Simulation summary

Formula	Space group	System	Method	Remark	Result
wurtzite GaN	P63mc	In on Ga's site next to Si on Ga's site, charge +1, C1 symmetry, local vibrational mode: the 7th highest of 7, in a phonon gap	r2SCAN meta-GGA	its lab check passed, but had no case like this	wave number within the harmonic approximation 394 1/cm; wavenumber ν̃ in the harmonic approximation (Si-30 replacing Si-28 on the defect's Si site) 388 1/cm; harmonic frequency ω with nitrogen-15 substituted for one nitrogen-14 atom at a distance of 1.79 Å from the defect's silicon 392 1/cm
α-cristobalite SiO2(101) surface with 4.9 single silanol groups per nm²	-	band of the rock of CH3 bonded to N (mixed with the antisymmetric N-C stretch of CH3 bonded to N; the 3rd highest in wavenumber of 3 such; 6 modes per cell) at the reacting site after the step Ge-O-H* + Hf(NMe2)4 → Ge-O-Hf(NMe2)3* + HNMe2 (earlier: GeCl4 binds at O-H and loses Cl as HCl, then H2O replaces the grafted group's Cl with OH, releasing HCl (three times)), lateral cell size 1.6 nm²	rev-vdW-DF2	such values missed their lab check in r2SCAN+rVV10; the product may have lower forms	intensity-weighted band centre (harmonic) 1046 1/cm
OH-terminated α-Al2O3(1-102) with 4.1 terminal OH nm⁻² and 4.1 bridging OH nm⁻²	-	gain peak (mostly the O-H stretch of OH bonded to Al and Hf) in the infrared difference spectrum (after less before, reacting groups only, field normal to the surface, 20 cm-1 line width) of the step O-H* + HfCl4 → O-HfCl3* + HCl, lateral cell size 1.2 nm²	r²SCAN+rVV10	such values missed their lab check in r2SCAN+rVV10; the product may have lower forms	wave number (harmonic) 3799 1/cm
TiN(111), with a full layer of O in the places of the next N, and H on one O in three	-	band of the rock of CH3 bonded to Si (the 3rd highest in wavenumber of 3 such; one mode per cell) at the reacting site after the step O-H* + SiMe3(NMe2) → O-SiMe3* + HNMe2, 0.9 nm² cell	rev-vdW-DF2	such values missed their lab check in r2SCAN+rVV10; an idealized termination; the product may have lower forms	wave number (harmonic) 677 1/cm
monoclinic gallium oxide	-	complex of a Zn atom occupying a Ga lattice site and a Si atom occupying a Ga lattice site (Zn_Ga–Si_Ga), charge 0, at a 4-fold site of Ga, C1 symmetry, local vibrational mode: the 4th highest of 4, mostly of atoms other than the defect's Si	r2SCAN meta-GGA	its lab check passed, but had no case like this; may lie within the host's longitudinal optical band	wave number within the harmonic approximation 819 1/cm
clean (110) surface of molybdenum	-	band of the symmetric C-H stretch of CH3 bonded to three Mo (one mode per cell) at the reacting site after the step AlMe3 → AlMe2* + Me*, lateral cell size 1.1 nm²	rev-vdW-DF2	such values missed their lab check in r2SCAN+rVV10; the product may have lower forms	wave number (harmonic) 2662 1/cm
β-Si3N4(0001) with 6.0 NH2 and 6.0 NH per nm²	-	band of the symmetric N-H stretch of NH2 bonded to Hf (one mode per cell) at the reacting site before the step N-HfCl2(NH2)* + NH3 → N-HfCl(NH2)2* + HCl (earlier: HfCl4 binds at N-H and loses Cl as HCl, then NH3 replaces the grafted group's Cl with NH2, releasing HCl), 1.5 nm² cell	DFT (PBEsol)	such values missed their lab check in r2SCAN+rVV10	wave number (harmonic) 3358 1/cm
amorphous InGaZnO4 surface carrying 6.9 × 10¹⁴ OH/cm²	-	band of the O-H stretch of hydrogen-bonded OH bonded to Ga and In (one mode per cell) at the reacting site before the step O-H* + MoO2Cl2 → O-MoO2Cl* + HCl, lateral cell size 1.2 nm²	rev-vdW-DF2	such values missed their lab check in r2SCAN+rVV10; one small patch, and a learned potential made the glass	wave number (harmonic) 3225 1/cm
otherwise H-covered Si(001)-2×1	-	band of the antisymmetric deformation of GeH3 bonded to Ge (2 modes per cell) at the reacting site after the step Ge2H6(g) → Ge2H5* + H* (at the two atoms of one dimer (bare Si and bare Ge)), 2.4 nm² cell	r²SCAN+rVV10	the product may have lower forms	intensity-weighted band centre (harmonic) 879 1/cm; ν̃_harm with H replaced by ²H 624 1/cm
HfO2	Pca21	interstitial O next to interstitial O, charge -4, at a 3-fold site of O, C1 symmetry, local vibrational mode: the only one found about its light atoms	HSE06 at r²SCAN's lattice	its lab check passed, but had no case like this; may lie within the host's longitudinal optical band	wave number within the harmonic approximation 822 1/cm
clean (111) surface of aluminum	-	band of the bend of CH bonded to two C (mixed with the bend of CH bonded to two C and Ru; bend of CH bonded to Al and two C; the 2nd highest in wavenumber of 6 such; one mode per cell) at the reacting site after the step RuCp2 → Ru(C5H5)* + C5H5*, lateral cell size 1.1 nm²	rev-vdW-DF2	such values missed their lab check in r2SCAN+rVV10; the product may have lower forms	wave number (harmonic) 1231 1/cm
cubic boron arsenide	F-43m, No. 216	interstitial H atom (H_i), charge +1, Cs symmetry, local vibrational mode: the 3rd highest of 3, in a phonon gap	r2SCAN meta-GGA	its lab check passed, but had no case like this; less sure, as it changed much with one k-point	wave number within the harmonic approximation 370 1/cm; harmonic frequency with the defect's H replaced by D 340 1/cm; harmonic wavenumber ω for ¹⁰B labeling of a single ¹¹B site located 1.26 Å from the defect H atom 379 1/cm
indium phosphide (InP)	-	complex of a P-on-In antisite and an O atom occupying a P lattice site (P_In–O_P), charge +1, C3v symmetry, local vibrational mode: the 3rd highest of 7 found about its light atoms	r2SCAN meta-GGA	further local modes may be missing	wave number within the harmonic approximation 370 1/cm; harmonic frequency calculated in the 64-atom host supercell with one k-point 373 1/cm
bare Ir(111)	-	band of the antisymmetric N-C stretch of CH3 bonded to N (mixed with the rock of CH3 bonded to N; the higher in wavenumber of 2 such; one mode per cell) at the reacting site before the step SiMe3* → SiMe2* + Me* (earlier: SiMe3(NMe2) dissociates at its bond to NMe2), 1.0 nm² cell	r²SCAN+rVV10	such values missed their lab check in r2SCAN+rVV10	wave number (harmonic) 1134 1/cm
gallium phosphide (GaP)	-	complex of an interstitial H atom and a Mg atom occupying a Ga lattice site (H_i–Mg_Ga), charge 0, Cs symmetry, local vibrational mode: the 3rd highest of 6	r2SCAN meta-GGA	the cell may be too small	wave number within the harmonic approximation 480 1/cm; harmonic frequency calculated in the 64-atom host supercell with one k-point 508 1/cm; harmonic frequency with the defect's H replaced by D 475 1/cm; harmonic frequency with ²⁶Mg replacing ²⁴Mg at the defect's Mg site 471 1/cm
2H-MoS2	P63/mmc	C on S's site next to Cl on S's site, 2H polytype, at the measured lattice, charge +1, C3v symmetry, local vibrational mode: the 2nd highest of 2, 2-fold degenerate	r2SCAN meta-GGA	-	wave number within the harmonic approximation 616 1/cm; harmonic vibrational wavenumber (fewer displacements, as in the comparison of functionals) 623 1/cm; harmonic wavenumber ν̃ with the defect's carbon-12 atom replaced by carbon-13 594 1/cm
aluminum nitride (AlN)	-	complex of the N self-interstitial and a Zr atom occupying an Al lattice site (N_i–Zr_Al), charge 0, Cs symmetry, local vibrational mode: the only one	HSE06 at r²SCAN's lattice	-	wave number within the harmonic approximation 1162 1/cm
4H-silicon carbide	P6_3mc, No. 186	complex of an interstitial O atom and an Al atom occupying a Si lattice site (O_i–Al_Si), 4H polytype, charge 0, Cs symmetry, local vibrational mode: the 2nd highest of 2, mostly of atoms other than the defect's O	r2SCAN meta-GGA	may lie within the host's longitudinal optical band	wave number within the harmonic approximation 1010 1/cm; harmonic frequency with ¹³C replacing one ¹²C atom 1.38 Å from the defect's O 980 1/cm
HZO (HfZrO4)	Pc, No. 7	complex of the O self-interstitial and the O self-interstitial (O_i–O_i), polar orthorhombic phase, Hf and Zr in alternate (001) planes, charge 0, at a 3-fold site of O, C1 symmetry, local vibrational mode: the 2nd highest of 2, mainly a stretch of O-O	r2SCAN meta-GGA	its lab check passed, but had no case like this; the structure may be metastable in r2SCAN	wave number within the harmonic approximation 932 1/cm; harmonic vibrational wavenumber after ¹⁶O → ¹⁸O substitution of both defect O atoms 911 1/cm; harmonic vibrational frequency with one ¹⁶O atom 1.46 Å from the defect's O replaced by ¹⁸O 904 1/cm
hafnon (hafnium silicate)	-	complex of a Si-on-Hf antisite and a Si-on-Hf antisite (Si_Hf–Si_Hf), charge +2, C1 symmetry, local vibrational mode: the highest of 4 found about its light atoms, in a phonon gap	PBEsol at r²SCAN's lattice	its lab check passed, but had no case like this; further local modes may be missing	wave number within the harmonic approximation 728 1/cm
bare p(2x2) Ge(100) slab with buckled Ge–Ge dimers	-	band of the symmetric N-C stretch of CH3 bonded to N (one mode per cell) at the reacting site after the step SiMe3(NMe2) → SiMe3* + NMe2*, lateral cell size 1.3 nm²	r²SCAN+rVV10	the product may have lower forms	wave number (harmonic) 955 1/cm; ν̃_harm with H replaced by ²H 827 1/cm
gallium antimonide (GaSb)	-	Be atom occupying a Ga lattice site (Be_Ga), charge -1, Td symmetry, local vibrational mode: the only one, 3-fold degenerate	PBEsol at r²SCAN's lattice	-	harmonic frequency calculated in the 64-atom host supercell with one k-point 420 1/cm
zinc selenide (ZnSe)	-	interstitial H atom (H_i), charge -1, C2v symmetry, local vibrational mode: the 3rd highest of 3, a bend or wag of H across its bonds to Zn and Zn	RPBE at r²SCAN's lattice	the structure may be metastable in r2SCAN	harmonic frequency calculated in the 64-atom host supercell with one k-point 715 1/cm
zinc-blende GaAs	F-43m	Si on As's site next to Sn on Ga's site, charge 0, C3v symmetry, local vibrational mode: the 2nd highest of 2, mainly a stretch of Sn-Si	RPBE at r²SCAN's lattice	-	harmonic frequency calculated in the 64-atom host supercell with one k-point 368 1/cm